DFT results

We ran PET-OMat-S (machine-learned potential) on cubic V4FeW3 (Im-3m, no. 229) and found that its isotropic shear modulus μ (Hill approximation) is 81.83 GPa, its Hill Young's modulus E_H is 219.3 GPa, its highest Γ-point phonon frequency of the simulation cell is 308.2 cm⁻¹, its mixing energy relative to VW and VFe in the Pm-3m structure is 18.39 meV/atom, its Poisson's ratio from the Hill-averaged bulk and shear moduli is 0.340 and its polycrystalline longitudinal sound velocity is 5.305 km s⁻¹. When Rb2LiIrI6 (P-3m1) (at 1 GPa) is calculated with HSE06 hybrid DFT (remark: without LO-TO splitting), the highest-frequency Γ mode without LO–TO splitting is 254 cm⁻¹. When AlB2-type HfB2 is calculated with r2SCAN meta-GGA, the lattice constant a is 3.136 Å, the length of lattice vector c is 3.481 Å, the theoretical density is 11.21 g/cm³, the average distance from each atom to its closest neighbor is 2.044 Å, the min. B–1NN distance is 1.811 Å and the longest center-to-vertex distance in the B coordination polyhedron is 1.811 Å. In the lab, it shows a = 3.141, c = 3.47 Å (ZrB2 type, hexagonal, X-ray diffraction) and a density of 11.2 g/cm³ (ceramic, bulk density). When tetragonal CaRu2GeAs (I4mm, no. 107) (lattice parameters set to SrRu2GeAs values) is calculated with r2SCAN meta-GGA, the average distance from each atom to its closest neighbor is 2.615 Å and the mean bond length between the Ca site and its 22 nearest neighbours is 3.578 Å. We ran HSE06 hybrid DFT on rhombohedral Na4BaSb2 (R-3m, no. 166) (lattice parameters set to Na4BaAs2 values) and found that its calculated E_g (direct) is 1.795 eV. We ran MACE-MPA-0 (machine-learned potential) on tetragonal Pb3S2Se (I4/mmm, no. 139) (at p = 1 GPa) and found that its volume per atom is 27.7 Å^3/atom. We ran PET-OMat-S (machine-learned potential) on tetragonal Na2MnSnS4 (I-4, no. 82) (biaxially strained by +3% in the (001) plane) and found that its volume per atom is 26.0 Å^3/atom. We ran SevenNet-l3i5 (machine-learned potential) on tetragonal Mg3Ir2Ag (P4/mmm, no. 123) and found that its formation energy per atom is -0.30 eV/atom. We ran DFT (PBEsol) on MgRuAl (Pmmm) and found that its formation energy per atom is -0.20 eV/atom. We ran rVV10 on trigonal VHf2S3Se3 (P3m1, no. 156) and found that its theoretical density is 6.010 g/cm³, its average distance from each atom to its closest neighbor is 2.574 Å, its lattice constant a is 3.633 Å, its length of lattice vector c is 17.91 Å and its mean bond length between the Hf site and its 6 nearest neighbours is 2.589 Å. We ran r2SCAN+rVV10 on tetragonal CoNiZn2 (P4/mmm, no. 123) and found that its formation energy per atom is -0.13 eV/atom. We ran DFT-LDA on monoclinic Ag2ZnSnS3Se (Cm, no. 8) and found that its formation energy per atom is -0.41 eV/atom. When CsO4Br (F-43m) is calculated with DFT-LDA (remark: without LO-TO splitting), the highest-frequency Γ mode without LO–TO splitting is 834 cm⁻¹. When tetragonal ReNCl4 (I4, no. 79) (at p = 6 GPa) is calculated with DFT-LDA, the softest optical mode frequency at q = 0 (negative if unstable) is 151.7 cm⁻¹. We ran r2SCAN+rVV10 on tetragonal Lu2ScInO (P4/mmm, no. 123) (lattice parameters set to Y2ScInO values) and found that its D(E) averaged from about 0.2 eV below to about 0.2 eV above E_F is 0.777 states/eV per atom. We ran SevenNet-l3i5 (machine-learned potential) on cubic LiLuNiSn (F-43m, no. 216) (under biaxial strain of +2% in the (001) plane, other dimensions fixed) and found that its softest optical mode frequency at q = 0 (negative if unstable) is 105.5 cm⁻¹.